At the r2SCAN with semicore states level, the 96 O atoms in non-crystalline In–Ga–Zn oxide with [In]:[Ga]:[Zn] = 5:1:3 (undefected host, quenched structure no. 6) (remark: such values missed their lab check; a learned potential made the glass) shows an all-site mean magnitude of C_Q (e²qQ/h) for ¹⁷O of 3.07 MHz, a ¹⁷O QCC C_Q (mean magnitude over the 26 oxygen atoms coordinated to 3 metal centers) of 4.54 MHz, a ¹⁷O QCC C_Q (mean magnitude over the 67 oxygen atoms coordinated to 4 metal centers) of 2.53 MHz and a ¹⁷O QCC C_Q (mean magnitude over the 3 oxygen atoms coordinated to 5 metal centers) of 2.52 MHz.